Calculated properties

When Li4CrMoO6 in C2 is calculated with r2SCAN+U shifted to the HSE06 gap, the refractive index at 589 nm at 32° to the c axis is 2.15, the n(589 nm) at 13° from the a axis is 2.48 and the real part of the refractive index for E ∥ b at 589 nm is 2.51. When Ca8Pt2Zn in Cm is calculated with r2SCAN meta-GGA, the density of states at the Fermi level is 0.71 per eV per atom. When KOH in Cmc21 is calculated with r2SCAN meta-GGA, the electron effective mass along [010] is 0.46 m_0, the effective electron mass in the a direction is 0.47 m_0 and the electron effective mass along c is 0.47 m_0. When Sr2RhAs in P2_1/m is calculated with HSE06 hybrid DFT, the calculated energy band gap is 0.18 eV. We ran r2SCAN+U on CuFeCm2O6 in P2_1/c and found that its enthalpy of formation is -2.44 eV per atom. We ran r2SCAN meta-GGA on Li2Ca2P6O18·8H2O in P-1 and found that its stiffness coefficient c11 is 83.5 GPa, its stiffness coefficient c12 is 19.6 GPa, its stiffness coefficient c13 is 26.6 GPa, its stiffness coefficient c22 is 59.6 GPa, its stiffness coefficient c23 is 27.3 GPa and its stiffness coefficient c33 is 79.7 GPa. When PbCdTeO6 in P-31c is calculated with r2SCAN + SOC, the SOC-induced valence-band spin splitting is 0.00 meV, the valence-band spin-splitting strength αv is 0.00 eV Å, the conduction band spin-splitting energy is 0.00 meV and the coefficient α of the linear-in-k spin splitting in the conduction band is 0.00 eV Å. When V3Fe5 in Im-3m is calculated with r2SCAN meta-GGA, the wavelength of the reflectance dip is 510 nm and the reflectance at the dip is 50 %. We ran r2SCAN+rVV10 on TbPuPBr2 in P3m1 and found that its electronic density of states N(EF) with SO coupling is 0.42 per eV per atom. We ran r2SCAN meta-GGA on Sc2Ru5SiB2 in P4/mbm and found that its real part ε1 of the complex permittivity for 633 nm light is 4.4 and its absorptive part ε2 of the complex permittivity for 633 nm light is 14. In experiments on Mn2N (phase not stated), the density is 6.572 g/cm³ (X-ray density). When Mn2N in Cmcm is calculated with r2SCAN meta-GGA, the mass density is 6.23 g/cm3. We ran r2SCAN+rVV10 on BaCaGeS4 in P2_1/m and found that its electron effective mass along [010] is 0.50 m_0, its electron mass in a direction 4° away from the perpendicular to the b–c plane is 1.4 m_0 and its conduction-band effective mass at 4° from the c axis is 1.6 m_0.